IGZO (space group P2/m), Si–N defect pair (Si_{Ga}–N_{O}), cation-ordered cell, O site with 2 Ga + 2 Zn neighbours and average bond length 2.03 Å, M = 1 μB at charge +1, M = 0 μB at charge 0 by r2SCAN -> configuration coordinate displacement ΔQ for the +1/0 transition 3.96 amu^½ Å, maximum ionic displacement between the +1 and 0 charge states 0.40 angstrom
S replacing O near the interface of amorphous HfO2 on a single MoS2 layer, 1.4 Å from interface 2 in a-HfO2, coordinated by 3 Hf by HSE06+D3(BJ) (remark: one site in one model; one charge is only metastable; includes a wider rearrangement of the stack; this method missed its lab check; includes rebonding) -> configuration coordinate displacement ΔQ for the +2/+1 transition 21.3 amu^½ Å
hexagonal germanium dioxide, P substituting for Ge (P_{Ge}), total spin moment of 1 μB in the 0 charge state and 0 μB in the -1 charge state by HSE06 (remark: one charge is never the lowest (negative U)) -> configuration coordinate displacement ΔQ for the 0/-1 transition 3.70 amu^½ Å, maximum ionic displacement between the 0 and -1 charge states 0.31 angstrom
β-Si3N4 (space group P63/m), C on Si's site next to a vacancy of N, on the N site with 3 Si neighbours at a mean 1.74 Å, net spin 1 μB at charge -2 and 0 μB at charge -3, in a metastable form at charge -3 by HISS (remark: the same atoms are lower as another defect) -> configuration coordinate displacement ΔQ for the -2/-3 transition 1.24 amu^½ Å, maximum ionic displacement between the -2 and -3 charge states 0.13 angstrom
wurtzite gallium nitride, Sc–Be defect pair (Sc_{Ga}–Be_{Ga}), total spin moment of 1 μB in the 0 charge state and 0 μB in the -1 charge state by HISS -> configuration coordinate displacement ΔQ for the 0/-1 transition 2.99 amu^½ Å, maximum ionic displacement between the 0 and -1 charge states 0.45 angstrom
interstitial O near the interfaces of Hf0.5Zr0.5O2 on an interfacial SiO2 layer on Si(001), 0.6 Å deep in the Si from interface 1, upper Si(001) surface facing SiO2, bonds to 2 Si at charge 0 vs. 2 Si at charge -2 by HSE06 (remark: one site in one model; one charge is only metastable; its rebonding leaves an atom further out short of a bond; the defect moves or rebonds away from this site; not converged with the cell's size; its depth differs with its charge; this method missed its lab check; includes rebonding) -> configuration coordinate displacement ΔQ for the 0/-2 transition 29.6 amu^½ Å
rutile titanium dioxide, Pd substituting for Ti (Pd_{Ti}), total spin moment of 1 μB in the -1 charge state and 2 μB in the -2 charge state by DD-r2SCAN (remark: depends on the cell's size) -> configuration coordinate displacement ΔQ for the -1/-2 transition 1.91 amu^½ Å, maximum ionic displacement between the -1 and -2 charge states 0.14 angstrom
interstitial O near the interface of amorphous HfO2 on amorphous SiO2, 2.1 Å into the amorphous HfO2 from interface 2, bonded to 1 Hf + 1 Si at charge 0, bonded to 2 Hf + 1 Si at charge -2 by HSE06 (remark: one site in one model; a metastable level; the defect moves or rebonds away from this site; its depth differs with its charge; this method missed its lab check; includes rebonding) -> configuration coordinate displacement ΔQ for the 0/-1 transition 21.8 amu^½ Å
diamond-cubic germanium (space group Fd-3m), vacancy–B defect pair (Va_{Ge}–B_{Ge}), total spin moment of 1 μB in the 0 charge state and 0 μB in the -1 charge state by HSE06 (remark: the spin is unsure; the pair isn't bound at some charges) -> configuration coordinate displacement ΔQ for the 0/-1 transition 3.05 amu^½ Å, maximum ionic displacement between the 0 and -1 charge states 0.21 angstrom
α-quartz silica (space group P3221), H–N defect pair (H_{i}–N_{O}), total spin moment of 1 μB in the +1 charge state and 0 μB in the 0 charge state by HSE06 -> configuration coordinate displacement ΔQ for the +1/0 transition 1.89 amu^½ Å, maximum ionic displacement between the +1 and 0 charge states 0.17 angstrom
zinc-blende aluminum arsenide (space group F-43m), vacant Al site (Va_{Al}), total spin moment of 2 μB in the -1 charge state and 1 μB in the -2 charge state by HSE06 (remark: the spin is unsure) -> configuration coordinate displacement ΔQ for the -1/-2 transition 3.50 amu^½ Å, maximum ionic displacement between the -1 and -2 charge states 0.31 angstrom
carbon (space group Fd-3m), vacancy–Sn defect pair (Va_{C}–Sn_{C}), total spin moment of 2 μB in the 0 charge state and 1 μB in the -1 charge state by HISS -> configuration coordinate displacement ΔQ for the 0/-1 transition 0.18 amu^½ Å, maximum ionic displacement between the 0 and -1 charge states 0.01 angstrom